DFT results

hybrid DFT (HSE06) predicts that a Ti atom occupying a Hf lattice site adjacent to a Si atom occupying a Hf lattice site in monoclinic HfO2 in P2_1/c, #14 (charge +1, spin 1/2, about C1 symmetry, nucleus: O with 3 Hf at 2.07 to 2.18 Å and 1 O at 2.16 Å, 2.16 Å from the atom with the most spin) (remark: a lower, rearranged state exists) has a ¹⁷O principal hyperfine coupling constant (smallest in magnitude) of 1.61 MHz, an intermediate-magnitude principal value of the ¹⁷O hyperfine tensor of 2.15 MHz, a largest-magnitude principal value of the ¹⁷O hyperfine tensor of -230 MHz and a core correction A1c to the ¹⁷O Fermi-contact hyperfine coupling of 66.2 MHz. PBEsol ΔSCF on r2SCAN+rVV10 geometries predicts that an N atom (in a molecule with no bond to the surface; bonded to 2 H and C; accepting an H bond from O, donating 2 H bonds to O) of intact adsorbed tBuNH2 on am-SiO2 with a surface OH concentration of 4.1 per nm² (at a coverage of 0.69/nm²) (remark: its lab check passed, but had no case like this; one small patch, and a learned potential made the glass; the surface is metastable, as it has a lower form; at best metastable, as a reacted form is lower) has a N 1s binding energy (referenced to the vacuum level of the adsorbate-free surface, calibrated to one measured line) of 404.79 eV.